DFT results

compound  symmetry  case  functional  result
Mg₂CdSe₃  Cc  -  r²SCAN  mean electron effective mass 0.19 electron masses
ordered Cs₀.₂K₀.₈H  C2/m  (010) slab, t_film = 8.1 Å  r²SCAN  surface energy 0.29 J/m²